Simulation summary

PBEsol predicts that NbLuO$_{4}$(0 0 1) surface in P2/c, monoclinic (7.8 Å film) has an E$_{vac}$ − E$_{VBM}$ of 7.29 eV. PBE0 predicts that ordered InP$_{0.6}$Sb$_{0.4}$(11$\bar{2}$0) surface in R3m, rhombohedral (8.7 Å film) has an E$_{vac}$ − E$_{VBM}$ of 5.58 eV. PBE gives ilmenite SnMgO$_{3}$(11$\bar{2}$0) surface (5.3 Å film) an E$_{vac}$ − E$_{VBM}$ of 6.90 eV. PBE0 gives Ga$_{2}$In$_{3}$P$_{3}$As$_{2}$(0 1 0) surface in Imm2, orthorhombic (4.0 Å film) an E$_{vac}$ − E$_{VBM}$ of 5.87 eV. rev-vdW-DF2 gives a sheet of SnSb2Te4 in R-3m (2 layers) an E$_{vac}$ − E$_{VBM}$ of 4.86 eV. r2SCAN predicts that the (11-20) surface of Al2NP in P3m1 (6.9 Å film) has an E$_{vac}$ − E$_{VBM}$ of 5.49 eV. PBEsol+D3(BJ) predicts that a 2D form of CdCl$_{2}$ in R$\bar{3}$m, rhombohedral (1 layer) has an E$_{vac}$ − E$_{VBM}$ of 7.88 eV. optB88-vdW gives a sheet of alpha-SnO in P4/nmm (3 layers) an E$_{vac}$ − E$_{VBM}$ of 4.46 eV. As measured, SnO (P4/nmm) has an ionisation energy of 4.65 eV (film, p-type, measured in air, photoelectron spectroscopy in air). PBE+rVV10L predicts that a thin film exposing the (100) face of BiMgK (about 7 Å thick (on the ordered crystal's own axes), with Tl for the outermost K) has an E$_{vac}$ − E$_{VBM}$ of 4.42 eV. RPBE+D3 predicts that a sheet of InGaSSe in P63mc (4 layers) (remark: doubtful) has an E$_{vac}$ − E$_{VBM}$ of 5.49 eV. PBE gives a 2D form of ordered TiSe$_{0.5}$S$_{1.5}$ an E$_{vac}$ − E$_{VBM}$ of 6.31 eV. vdW-DF predicts that the (0001) surface of beta-Si3N4 in P63/m (5.9 Å film) has an E$_{vac}$ − E$_{VBM}$ of 6.17 eV. LDA predicts that SnBeAs$_{2}$(11$\bar{2}$0) surface in R3m, rhombohedral (8.0 Å film) has an E$_{vac}$ − E$_{VBM}$ of 5.12 eV. HSEsol predicts that a 2D form of TiAsCl in P3m1, trigonal (2 layers) (remark: doubtful) has an E$_{vac}$ − E$_{VBM}$ of 4.99 eV. PBE0@PBE gives a 2D form of ordered W$_{0.5}$Mo$_{0.5}$O$_{3}$ in Pm, monoclinic (2 layers) (remark: doubtful) an E$_{vac}$ − E$_{VBM}$ of 10.35 eV. PBEsol+D3(BJ) predicts that a sheet of Sb2Ge3O9 in P63/m (2 layers) has an E$_{vac}$ − E$_{VBM}$ of 5.65 eV. vdW-DF-cx predicts that AgLiSe(1 0 0) surface in P2$_{1}$, monoclinic (4.1 Å film) has an E$_{vac}$ − E$_{VBM}$ of 4.06 eV. LDA gives a 2D form of BiMnSbTe$_{4}$ in R3m, rhombohedral (1 layer) an E$_{vac}$ − E$_{VBM}$ of 4.66 eV. PBE+D3(BJ) predicts that a 2D form of β-GaSe (1 layer) has an E$_{vac}$ − E$_{VBM}$ of 5.84 eV. As measured, GaSe (phase not stated) has an ionisation energy of 5.4 eV. r2SCAN gives a thin film exposing the (10$\bar{1}$1) face of NbLiO$_{3}$ (about 9 Å thick, with Se for the outermost O) an E$_{vac}$ − E$_{VBM}$ of 6.95 eV. HSE06@PBE gives ordered Sn$_{0.25}$Si$_{0.75}$C(11$\bar{2}$0) surface in P3m1, trigonal (8.0 Å film) an E$_{vac}$ − E$_{VBM}$ of 5.45 eV. LDA predicts that a sheet of InGaSe2 in P-3m1 (2 layers) has an E$_{vac}$ − E$_{VBM}$ of 5.55 eV. PBEsol predicts that AlGaNAs(11$\bar{2}$0) surface in P3m1, trigonal (3.6 Å film) has an E$_{vac}$ − E$_{VBM}$ of 5.52 eV. HSE06 predicts that a 2D form of ZrHfSe$_{2}$S$_{2}$ has an E$_{vac}$ − E$_{VBM}$ of 6.24 eV.